Calculations on a Zn atom (bonded to 4 O at 1.92 to 2.02 Å) in amorphous InGaZnO4 (cooled at 3 K/ps) (defect-free, quenched sample 3) with r²SCAN (remark: such values missed their lab check; a learned potential made the glass) yield a ⁶⁷Zn quadrupole coupling constant (C_Q) of 25.6 MHz and an EFG asymmetry parameter η of 0.46.

Calculations on a Zn atom (bonded to 4 O at 1.94 to 2.01 Å) in amorphous indium gallium zinc oxide with an atomic ratio of In:Ga:Zn = 1:1:4 (non-defective cell, melt-quench realization 2) with HSE06 on r2SCAN geometries (remark: such values missed their lab check; a learned potential made the glass; the sign means little, as η is near 1) yield a ⁶⁷Zn quadrupole coupling constant (C_Q) of -15.0 MHz.

Calculations on a Zn atom (bonded to 4 O; 3.57 Å from the defect) at interstitial H (charge -1; as H on metal; nearest metals Zn at 1.5 Å, In at 2.0 Å, In at 3.3 Å, Zn at 3.6 Å and In at 3.7 Å) in amorphous In-Ga-Zn oxide (In:Ga:Zn = 1:1:2) with LAK on r2SCAN geometries (remark: such values missed their lab check; a learned potential made the glass; usually not the lowest form at this charge; includes a lasting rearrangement of the glass) yield a ⁶⁷Zn quadrupole coupling constant (C_Q) of -22.0 MHz.

Calculations on a Zn atom (bonded to 4 O; 3.84 Å from the defect) at an O vacancy (charge 0; the missing O was bonded to 2 In and 2 Zn; nearest metals Zn at 1.7 Å, Zn at 1.8 Å, In at 2.4 Å, In at 2.7 Å and Zn at 2.7 Å) in amorphous indium gallium zinc oxide with an atomic ratio of In:Ga:Zn = 5:1:3 with r²SCAN (remark: such values missed their lab check; a learned potential made the glass) yield a ⁶⁷Zn quadrupole coupling constant (C_Q) of -30.0 MHz and an EFG asymmetry parameter η of 0.19.